First-principles data

gas-phase ion-pair dissociation e⁻ + PtCl2(CO) → PtCl(CO)⁺ + Cl⁻ + e⁻ by PBE0-D3(BJ)//ωB97X-D3(BJ) (remark: not checked against measurements) → thermodynamic threshold energy at 0 K 8.91 eV
electron-attachment-induced NH2 loss from gas-phase InH(NH2) giving InH⁻ by r²SCAN-D4//ωB97X-D3(BJ) (remark: not checked against measurements) → thermodynamic threshold energy at 0 K 1.24 eV
gas-phase dissociative ionization e⁻ + Nb(NtBu)H3 → Nb(NtBu)H2 + H⁺ + 2 e⁻ by ωB97M-V//ωB97X-D3(BJ) (remark: not checked against measurements) → thermodynamic threshold energy at 0 K 16.47 eV
gas-phase dissociative ionization e⁻ + HfCl4(NMe3) → HfCl3(NMe3) + Cl⁺ + 2 e⁻ by ωB97M-V//ωB97X-D3(BJ) (remark: not checked against measurements) → thermodynamic threshold energy at 0 K 18.11 eV
the gas-phase dissociative ionization e⁻ + GeMe3Cl → GeMe3 + Cl⁺ + 2 e⁻ by B2GP-PLYP-D3(BJ)//ωB97X-D3(BJ) (remark: not checked against measurements) → thermodynamic threshold energy at 0 K 17.36 eV
the gas-phase ion-pair formation e⁻ + GaMeF → GaMe⁺ + F⁻ + e⁻ by ωB97M-V//ωB97X-D3(BJ) (remark: not checked against measurements) → thermodynamic threshold energy at 0 K 8.45 eV
dissociative ionization of gaseous CH2NH2 by electron impact to give NH2 + CH2⁺ + 2 e⁻, parent molecule: aminomethyl radical by CCSD(T)//ωB97X-D3(BJ) (remark: not checked against measurements) → thermodynamic threshold energy at 0 K 14.62 eV
gas-phase dissociative ionization e⁻ + SiF(OMe)3 → SiF(OMe)2⁺ + OCH3 + 2 e⁻ by PBE0-D3(BJ)//ωB97X-D3(BJ) (remark: not checked against measurements) → thermodynamic threshold energy at 0 K 12.01 eV
gas-phase ion-pair formation e⁻ + WCl5(NHMe2) → WCl5⁻ + HNMe2⁺ + e⁻ by B2GP-PLYP-D3(BJ)//ωB97X-D3(BJ) (remark: not checked against measurements) → thermodynamic threshold energy at 0 K 6.35 eV
gas-phase dissociative electron attachment e⁻ + BMe2(SiCl3) → BMe(SiCl3)⁻ + CH3 by ωB97M-V//ωB97X-D3(BJ) (remark: not checked against measurements) → thermodynamic threshold energy at 0 K 2.86 eV
neutral loss of CO on electron ionization of gaseous Ru(CO)4(NH3) (products: Ru(CO)3(NH3)⁺ + CO + 2 e⁻) by r²SCAN-D4//ωB97X-D3(BJ) (remark: not checked against measurements) → thermodynamic threshold energy at 0 K 8.33 eV
gas-phase dissociative electron attachment e⁻ + SiH3Et → SiH2Et + H⁻ by ωB97M-V//ωB97X-D3(BJ) (remark: not checked against measurements) → thermodynamic threshold energy at 0 K 3.20 eV
gas-phase dissociative electron attachment e⁻ + GeMe3(SMe) → GeMe2(SMe) + CH3⁻ by r²SCAN-D4//ωB97X-D3(BJ) (remark: not checked against measurements) → thermodynamic threshold energy at 0 K 3.15 eV
the gas-phase dissociative electron attachment e⁻ + InMe3(NMe3) → InMe3⁻ + NMe3 by PBE0-D3(BJ)//ωB97X-D3(BJ) (remark: not checked against measurements) → thermodynamic threshold energy at 0 K 0.53 eV
gas-phase ion-pair dissociation e⁻ + TaOBr → TaBr⁺ + O⁻ + e⁻ by r²SCAN-D4//ωB97X-D3(BJ) (remark: not checked against measurements; a ground state's spin is unsure) → thermodynamic threshold energy at 0 K 13.99 eV
process CH3CF3(g) + e⁻ → CH3CF2(g) + F⁺(g) + 2e⁻, parent molecule: 1,1,1-trifluoroethane by CCSD(T)//ωB97X-D3(BJ) → thermodynamic threshold energy at 0 K 22.77 eV